DFT (r2SCAN) predicts that the (010) surface of GdBiFe2O6 (Pmn21) has an ionization energy of 5.59 eV.

isotropic Eliashberg theory in r²SCAN predicts that Ni2ZnGe (Fm-3m) (spin-orbit: if heavy) has a superconducting temperature by isotropic Eliashberg theory of 1.8 K.

r²SCAN+rVV10 gives In6Ga4Te25 (P4/m) a bulk modulus of 23 GPa.

r²SCAN+DMFT at 600 K with no U on the anions and a fixed double counting, paramagnetic, from the conductivity under 0.5 eV gives Fe₃Te (P4/nmm) (double counting: fixed, bands: r2scan, kelvin: 600, wavelength: 5000) a plasma energy of the conductivity under 0.5 eV by DMFT of 3.32 eV.

DFT (r2SCAN) predicts that Bi₂Si₂O₇ (P1̄) has a net magnetic moment of 0.00 μB/atom.

DFT (r2SCAN) predicts that Pb₆TeO₁₂ (R3) has a shear modulus of 37 GPa and a Young's modulus of 100 GPa.

PBE0, of the electrons alone, at long wavelengths gives SrIF₅ (Cm) a birefringence of 0.228 and a refractive index of 1.628.

a photodiode's simulation (drift-diffusion, with HSE06's gap and AMSET on r²SCAN's bands) predicts that PdPt₂P₆ (P2₁/c) (wavelength: 630, thickness: 600, diameter: 10, bias: 0.5, gap: HSE06, bands: semilocal) has a photodiode bandwidth of 62.75 GHz, a quantum efficiency at 630 nm of 100 %, a bandwidth-efficiency product of 62.75 GHz and a saturation current density of 9788.7 A/cm².

r²SCAN+rVV10, for the best-conducting or the mean polarisation predicts that Rb11Ag3O5 (C2/m) has an energy of the lowest plasmon for the best-conducting or the mean polarisation of 1.85 eV.

DFT (r2SCAN) predicts that Y₂TaReB₈ (Pmc2₁) has a net magnetic moment of 0.00 μB/atom.

Boltzmann equation in the hybrid HSE06, with Si's mass set to 88.9 gives MoSiN₄ (R3m) (temperature: 300, grain: 20, mass of: Si, mass: 88.9) a mean lattice thermal conductivity at 300 K by the Boltzmann equation in HSE06, with one element's mass changed of 122.25 W/(m K), a lattice thermal conductivity in its best direction at 300 K by the Boltzmann equation in HSE06, with one element's mass changed of 133.30 W/(m K), a lattice thermal conductivity in its worst direction at 300 K by the Boltzmann equation in HSE06, with one element's mass changed of 116.73 W/(m K), a ratio of the best direction's lattice thermal conductivity to the worst's at 300 K by the Boltzmann equation in HSE06, with one element's mass changed of 1.14, a mean lattice thermal conductivity with one isotope of each element at 300 K by the Boltzmann equation in HSE06, with one element's mass changed of 144.71 W/(m K) and a mean width of the phonons, as a share of their frequency, at 300 K by the Boltzmann equation in HSE06, with one element's mass changed of 0.37 %.

r²SCAN+rVV10 gives rock-salt InSe (Fm3̄m) a shear modulus of 15 GPa and a Young's modulus of 42 GPa.